Computed values

Compound, Space group, Case, Functional, Remark, Result
Ba2SrMg(110) surface, P4/mmm, 15.3 Å thick layer, r²SCAN, -, ⟨d_NN⟩ 3.832 Å; slab thickness d between the centres of the outermost atoms 12.50 Å; minimum distance between any two atoms 3.612 Å
InGa2N3, Pmn21, "Pb substituting for In, 1 in every 4 substituted", LDA, -, theoretical gap between the highest occupied and lowest unoccupied levels 0.000 eV; theoretical largest E_g near the Fermi energy 0.228 eV
TiCoPtAl, I-4m2, "Hf substituting for Ti, 1 in every 8 substituted", HSE06, "doubtful: the average over energy may be far from the value at the Fermi level itself, and can even change the other way", DOS within ~0.4 eV of E_F 0.125 states/eV per atom
W2TiSiC4(11-20) surface, P3m1, 6.4 Å thick layer, r²SCAN, "doubtful: the cells may differ in a second way, such as a distortion that only some of them made, so their differences needn't come from the stated change", ⟨d_NN⟩ 1.933 Å; slab thickness d between the centres of the outermost atoms 5.080 Å; minimum distance between any two atoms 1.797 Å